First-principles data

Compound, Symmetry, Functional, Remark, Energy relative to the wurtzite structure [meV/atom]
zinc blende GaN, -, r2SCAN+D3(BJ), doubtful: it includes the strain energy of another functional's geometry, 8.73
rock salt AlN, -, LAK, doubtful: it includes the strain energy of another functional's geometry, 217.7
B3 BeTe, -, DFT-LDA, doubtful: it includes the strain energy of another functional's geometry, -4.58
BeS, P-3m1, rev-vdW-DF2, -, 130.2